{"formula": "Sr₃MnAsF₅", "sg": "No. 160", "xc": "DFT-r2SCAN", "stabilisation energy of the lowest-energy order found (collinear or non-collinear) with respect to the candidate's own magnetic order [meV per magnetic atom]": 20.7, "energy gain of noncollinear order at fixed geometry [meV per magnetic atom]": 13.7, "angle between the nearest non-collinear spins [°]": 120, "energy lowering from the most stable collinear to a non-collinear spin structure [meV per magnetic atom]": 13.5, "noncoplanar stabilization energy relative to the most stable coplanar or collinear spin configuration [meV per magnetic atom]": 0.0, "stabilisation of the most favourable collinear or non-collinear magnetic structure with respect to FM [meV per magnetic atom]": 175}
{"formula": "calcium nitride", "sg": "No. 12", "xc": "DFT-r2SCAN", "net spin moment [μ_B/atom]": 0.00}
{"formula": "thallium nickelate", "sg": "No. 146", "xc": "r²SCAN+U+rVV10", "maximum local moment m_max [μB]": 1.51, "saturation magnetization [T]": 0.22, "E(lowest non-FM order) − E(FM) [meV per magnetic atom]": 21.4}
{"formula": "Li₂SrCa₂O₄", "sg": "No. 194", "xc": "DFT-r2SCAN", "volume per atom [Å^3/atom]": 12.6}
{"formula": "scheelite-type HfSiO4", "sg": "I41/a", "xc": "PBE0", "ΔEf [eV atom⁻¹]": -3.24, "measured": "HfSiO4 (hafnon (zircon structure), I41/amd): formation enthalpy -2050.6 kJ/mol (298 K, drop solution calorimetry)"}
{"formula": "BaCo₂O₄", "sg": "No. 46", "xc": "r²SCAN+U", "maximum local moment m_max [μB]": 2.72, "saturation magnetization [T]": 0.00, "E(lowest non-FM order) − E(FM) [meV per magnetic atom]": -259}
{"formula": "Ag2CdO4", "sg": "I41/a", "xc": "DFT-r2SCAN", "theoretical energy band gap [eV]": 1.10}
{"formula": "KZn₄As₃", "sg": "No. 123", "xc": "DFT-r2SCAN", "volume per atom [Å^3/atom]": 21.8}